Crystal, Symmetry, Theory, "Optical dielectric constant (real part, 633 nm)", Imaginary permittivity ε″ at 633 nm
TaNb6Pt, Amm2, DFT (r2SCAN), -12, 27
Hf4N8Sc3Ti, "R-3m, rhombohedral", DFT (r2SCAN), -7.2, 1.7
H4Th2Tl, "I4/mcm, tetragonal", DFT (r2SCAN), -0.85, 22
AgGa2SnSr, "Imm2, orthorhombic", DFT (r2SCAN), 5.3, 25